Calculated properties

r2SCAN ΔSCF gives beryllium in an interstitial position neighboring gallium-site boron (Be_i–B_Ga) in gallium(III) nitride (GaN) (charge +2, atom: Be with 4 N at 1.64 to 1.86 Å, 1 B at 1.89 Å and 3 Ga at 2.30 to 2.46 Å, part of the defect) (remark: such values missed their lab check, which had only other elements; functionals differ on Be's initial-state shifts) an initial-state term of ΔE_B(Be 1s) (reference: Be on the Ga site, defect charge -1) of 2.41 eV and a final-state screening term in ΔE_B(Be 1s) relative to Be_Ga(q = -1) of -0.08 eV.
HSE06 on r2SCAN geometries predicts that a Zn atom (bonded to 4 O; 2.62 Å from the defect) at interstitial H (charge +1; as a hydroxyl; nearest metals Zn at 2.4 Å, Zn at 2.5 Å, In at 2.6 Å, Zn at 2.6 Å and Zn at 3.0 Å) in amorphous indium-zinc oxide (2:1 In:Zn) (remark: such values missed their lab check; a learned potential made the glass) has a ⁶⁷Zn C_Q of 25.8 MHz.
CCSD(T)//ωB97X-D3(BJ) gives the reaction of Al(CH3)2Cl with CH3SH to form Al(CH3S)(CH3)Cl and CH4 in the gas phase a H(products) − H(reactants) at 298 K of -106.5 kJ/mol.
r2SCAN+rVV10 predicts that a Cl atom (bonded to Si) of intact adsorbed SiMeCl3 on bare Ru(0001) surface (coverage 0.99 × 10¹⁴ cm⁻²) (remark: at best metastable, as a reacted form is lower) has a r(Cl-Si) of 2.03 angstrom and a Δz above the uppermost heavy atom of the adsorbate-free surface of 5.5 angstrom.
HISS gives a tellurium substitutional neighboring a bismuth substitutional (Te_Si–Bi_Si) in silicon (Si) (spin state with total moment 1 μB for defect charge +2 and 0 μB for defect charge +1) (remark: one charge is never the lowest (negative U); it has rearranged away from the named sites; the pair isn't bound at some charges; one vibration describes it poorly; such values missed their lab check) a HR factor, q = +2, starting at the q = +1 geometry of 67, an effective phonon frequency ħΩ for charge state +2 in the +2/+1 configuration coordinate diagram of 7 meV, a HR factor, q = +1, starting at the q = +2 geometry of 53, an effective phonon frequency ħΩ for charge state +1 in the +2/+1 configuration coordinate diagram of 10 meV and a 0 K emission peak width (FWHM) for capture of a CBM electron by the +2 charge state of 0.09 eV.
r2SCAN gives an O atom (bonded to 3 Ga; 3.41 Å from the defect) at an O vacancy (charge +2; the missing O was bonded to 4 Ga; nearest metals Ga at 2.1 Å, Ga at 2.1 Å, Ga at 2.3 Å, Ga at 2.4 Å and Ga at 3.1 Å) in amorphous Ga2O3 (remark: such values missed their lab check; a learned potential made the glass) an oxygen-17 quadrupolar coupling C_Q of 5.70 MHz and a quadrupolar asymmetry of 0.59.
LDA on r2SCAN+rVV10 geometries gives a vacuum-separated HfO2 (101) slab containing 8 cation planes and constructed from the non-centrosymmetric orthorhombic structure (space group Pca2_1) (c as polar axis, peroxo groups on both surfaces from 3 additional O per 36 Å² on each) (remark: not checked against measurements) a vacuum level on the side the polarization points toward minus that on the opposite side of -2.01 eV.
r2SCAN+rVV10 predicts that the reaction N-H* + Al2Me6 → N-Al2Me5* + CH4 (first ligand exchange) on β-Si3N4(0001) with 6.0 NH2 and 6.0 NH per nm² (1.50 nm² cell) has a highest occupied orbital energy E_HOMO of the unreacted slab (vacuum level at zero) of -4.24 eV, an E_LUMO − E_vac of the slab before reaction of -0.54 eV, an E_HOMO (slab, vs. vacuum, after reaction, any gas product removed) of -4.69 eV and a lowest unoccupied eigenvalue of the final-state slab (E_vac = 0, any gas-phase product removed) of -1.09 eV.
harmonic transition-state theory on optB88-vdW//rev-vdW-DF2 gives the reaction of adsorbed NH3 with adsorbed I to form adsorbed NH2 and adsorbed HI on the Si-terminated (110) facet of Mo5Si3 (remark: the same calculation in rev-vdW-DF2 missed its lab check on barriers) a 200 °C forward rate constant per site at unit coverages, log10(k/s⁻¹) of -6.7, a 300 °C forward rate constant per site at unit coverages, log10(k/s⁻¹) of -3.3, a 400 °C forward rate constant per site at unit coverages, log10(k/s⁻¹) of -0.9 and a log10 of the reverse reaction rate per site in s⁻¹ at unit coverages and 300 °C of 6.6.
PBE0-D3(BJ)/SMD//B3LYP-D4 predicts that the wet-etch step in which aqueous H2O2 breaks the In-O bond of the In2O3 cluster model In(OH)2(H2O)-OIn(OH)2(H2O) while keeping its own O-O bond (3 additional explicit water molecules, 1 M etchant, alternative to the lowest pathway found, incoming group binds to the metal first) (remark: this method missed its lab check; the metal has fewer neighbors than in many solids, so may react far more easily than its film; the metal may hold too few waters; ωB97M-V's barriers on metals are below measured ones; forms with a further bridge, which can be much lower, were left out) has a Δ‡G at 25 °C (greatest increase from the reactants or any preceding local minimum) of 35.3 kJ/mol.
r2SCAN predicts that a regular O atom near the interface of Al2O3 on cation-terminated In0.5Ga0.5As(001) (0.8 Å into the amorphous Al2O3 from interface 2, the lower cation-terminated (001) face of In0.5Ga0.5As against Al2O3, total charge +1, reaction: H in a bond of the channel → H on the interface's O) (remark: one path at one site in one model; the bonds that change differ from those named; the products have a lower arrangement; only H's modes are counted; not checked against measurements) has a ZPE correction to the forward barrier (H) of -0.078 eV, a zero-point energy of the transition state minus that of the reactant state, with deuterium of -0.055 eV, a ZPE correction to the reverse activation energy (H) of -0.182 eV, a change in reverse barrier height due to zero-point energy, D case of -0.129 eV, a zero-point energy contribution to ΔE of reaction, with hydrogen of 0.104 eV and a ZPE correction to ΔE_rxn with D in place of H of 0.074 eV.
RPBE//rev-vdW-DF2 predicts that the reaction POF3* → PF3* + O* on Pt(111) (remark: the barrier may be too low, as DFT didn't follow the whole path; the reactant is unbound in this method, so this means little) has an activation energy from the adsorbed reactant of 1.17 eV.
PBE0-D3(BJ)/SMD//B3LYP-D4 predicts that the aqueous-phase reaction of OH⁻ with Ge(GeH3)2F-GeH3 (Ge cluster model) that breaks the Ge-Ge bond (with 3 extra explicit water molecules and 1 M etchant, via an associative route) (remark: this method missed its lab check) has a ΔG_RC relative to isolated reactants (T = 25 °C) of 28.1 kJ/mol, a free energy of intermediate 1 (adduct) at 25 °C with respect to the separated reactants of -0.6 kJ/mol, a Gibbs energy of the 2nd intermediate with respect to the infinitely separated reactants at 25 °C (bond ruptured, new group attached to the centre) of 66.4 kJ/mol, a Gibbs free energy change at 25 °C from the isolated reactants to the third transition state (transfer of hydrogen) of 82.9 kJ/mol and a Gibbs energy ΔG of the post-reactive complex relative to the reactants at infinite separation (25 °C) of 20.2 kJ/mol.
RPBE gives cubic scandium trialuminide (Al3Sc) (Pm-3m) (L1₂, equal biaxial tensile strain within (100), zero stress normal to the plane) an average in-plane true stress at 0.8% biaxial strain of 1.53 GPa, an average in-plane true stress at 2% biaxial strain of 3.58 GPa, an average in-plane true stress at 4% biaxial strain of 6.34 GPa, an average in-plane true stress at 6% biaxial strain of 8.36 GPa and an average in-plane true stress at 8% biaxial strain of 9.65 GPa.
PBEsol with a finer k-mesh on r2SCAN+rVV10 geometries predicts that ferroelectric t-PbZr0.5Ti0.5O3(001) (P4mm) between (001)-oriented aluminum plates with no voltage across them (16 cation planes thick, ending in (Zr,Ti)O2 below and PbO above, ordered alloy, fcc Al strained to fit the film, abrupt single-domain model, polarized away from the top interface) (remark: the same calculation in HSE06 missed its lab check) has an n-type Schottky barrier with polarisation pointing away from the interface of 0.99 eV, an electron Schottky barrier height with polarization pointing toward the interface of 0.41 eV, an E_F − E_V at the interface that the polarisation points away from of 1.41 eV and a hole injection barrier at the electrode to which the polarization points of 1.99 eV.
rev-vdW-DF2 gives the elementary step AlH(CH3)Cl* → AlHCl* + CH3* on RuAl(110) with mixed Al/Ru termination (remark: this method missed its lab check; only an estimate, as no saddle converged) an activation energy from the adsorbed reactant of 0.24 eV and a saddle-point energy with respect to the gaseous reactant of -2.67 eV.